Computed values

Compound  Symmetry  Case  Method  Remark  Surface energy [J/m²]
Ca2AgGa7  P-4m2  (110) surface  r2SCAN  -  0.87
Cu6TaNbSe8  F-43m  (111) surface  r2SCAN  may be polar  0.65
Ag2HgGeTe2S2(100)  P1, no. 1  -  r2SCAN  -  0.22
Ti4TaMo(201)  C2/m, no. 12  -  r2SCAN  -  2.17
CaSn3(211)  Pm-3m, no. 221  -  r2SCAN  -  0.53
HfTaB3(010)  Cmcm, no. 63  -  r2SCAN  -  4.02
TaNb6Au(321)  Pm-3, no. 200  -  r2SCAN  -  2.47
NbRuB(211)  Pmma, no. 51  -  r2SCAN  -  3.00
CeRuRh(010)  Imma, no. 74  -  r2SCAN  -  1.60
ZnBe26Se27(110)  F-43m, no. 216  -  r2SCAN  -  0.55
Pb5Bi3(101)  I4/mcm, no. 140  -  r2SCAN+rVV10  perhaps lowered by a distortion  0.45
MoRu3(10-12)  P-6m2, no. 187  -  r2SCAN  -  2.98
CuPt-ordered GaAlAs2(01-18)  R3m, no. 160  -  r2SCAN  -  0.79
ZnHfN2(011)  Pna21, no. 33  -  r2SCAN  may be polar  1.93
Pd8Si(411)  I4/mmm, no. 139  -  r2SCAN  -  1.48
La3Cu4Si4(017)  Immm, no. 71  -  r2SCAN  -  1.19
Mn2Fe3Ge(001)  I41/amd, no. 141  -  r2SCAN  -  1.69
NaSi  C2/c  (001) surface  r2SCAN+rVV10  -  0.43
Th2Ag2Zn15(11-20)  R-3m, no. 166  -  r2SCAN  -  1.33
CuSi(001)  Immm, no. 71  -  r2SCAN  -  0.81
ZnSnBi2  I-42d  (112) surface  r2SCAN+rVV10  -  0.55
CaSmGa(11-23)  P63/mmc, no. 194  -  r2SCAN  -  0.96
Cu2Mn(AsO4)2(11-1)  P-1, no. 2  -  r2SCAN+U  -  0.52
LiTl(100)  Pm-3m, no. 221  -  r2SCAN  -  0.55